Simulation summary

compound  system  functional  remark  IR intensity per cell from the dynamic dipole normal to the surface [km/mol]
alpha-cristobalite SiO2 (101) surface carrying 4.9 × 10¹⁴ single silanols/cm²  band of the O-H stretch of OH bonded to Si (one mode per cell) at the reacting site before the step Ga-O-H* + HfCl4 → Ga-O-HfCl3* + HCl (earlier: GaMe3 binds at O-H and loses Me as CH4, then H2O replaces the grafted group's Me with OH, releasing CH4 (twice)), 1.6 nm² per periodic cell  rev-vdW-DF2  not checked against measurements  2.0